DFT results

compound; case; functional; remark; reaction energy before product desorption, relative to the separated reactants [eV]; energy of the separated products relative to the separated reactants [eV]
amorphous HfO2 with 6.7 OH/nm²; "reaction [C7H8N]* + HfCl4 → Cl* + [C7H8N]HfCl3 at a full inhibitor layer of p-toluidine (bound by toluidine + OH* → C7H8N* + H2O; 4.2 per nm²), A = 1.19 nm² per cell"; HSE06-D3(BJ)//r2SCAN+rVV10; "not checked against measurements; one patch of a glass that a learned potential made"; -0.34; 0.53